Bi2NpO6 (Pnnm) | HSE06 | computed band-gap energy: 2.92 eV
SnSi2Te6 (C2/c) | HSE06 | computed band-gap energy: 0.60 eV